The (010) facet of Be2HgZnS4 (space group Cm) (7.3 Å film) was studied in hybrid DFT (HSE06), where its conduction band minimum below the vacuum level equals 3.37 eV.
Within BLYP+D3, BaSeAsPO8 (space group Cm) (remark: doubtful: the cell and its end members may not have kept one structure) is found to have an energy of mixing ΔE_mix (reference states: BaSeP2O8 and BaSeAs2O8, both in space group C2/m) of 3.321 meV per atom.
A neutral Bi-on-Cu antisite defect in BaCuBi (space group P-6m2) (24-atom cell) was studied in AM05, where its electronic density of states near the Fermi level (within about 0.4 eV) equals 0.329 states/eV per atom.
MgSc3In2 (space group P4/mmm) was studied in MACE-MPA-0 (machine-learned potential), where its frequency of the lowest Γ-point optical mode (negative values denote imaginary frequencies) equals 72.69 cm-1.
Within DFT (r2SCAN), the (11-20) facet of Ti4CrAlC2 (space group P-6m2) (4.5 Å film) is found to have an electronic density of states near the Fermi level (within about 0.2 eV) of 0.647 states/eV per atom and an electron spin polarization in an energy window around EF of 13.11 %.
Within DFT (r2SCAN), Si substituting for Al (site 1 of 4) in NiCu5Al4 (space group P3m1) (6.25% Si) (remark: doubtful: differences from other cells or methods may come from unequal k-meshes, smearings or other settings) is found to have an electronic density of states near the Fermi level (within about 0.4 eV) of 0.421 states/eV per atom.
Within hybrid DFT (HSE06), a neutral Sb-on-Se antisite defect (site 1 of 2) in La4SnSbSe2 (space group P2/m) (32-atom cell, from the pure elements) (remark: doubtful: it includes the strain energy of another functional's geometry) is found to have an E_form of 1.51 eV.
FeAu2Ag6 (space group P-1) was studied in DFT (r2SCAN), where its net magnetic moment μ equals 0.36 μB/atom.